Calculated properties

- decomposition of surface-bound CH$_{3}$CH$_{2}$I to surface-bound CH$_{2}$CH$_{2}$I and H on Mo(110) with 1.8 coadsorbed CH$_{2}$CHCHCH$_{2}$ per nm², 1.12 nm² cell: r2SCAN+rVV10//rev-vdW-DF2 (remark: not checked against measurements; an adsorbed state may be short-lived; the layer has a lower arrangement that the search missed) ΔE$_{r}$ (each adsorbed species calculated separately) -0.70 eV
- Mo(CO)6 adsorbed on amorphous HfO2 (F: 6.7 nm⁻²), coverage 0.84 per nm², intact: RPA@PBEsol//r2SCAN+rVV10 (remark: not checked against measurements; one small patch, and a learned potential made the glass; the surface is metastable, as it has a lower form) energy of adsorption, negative when adsorption is favorable -0.83 eV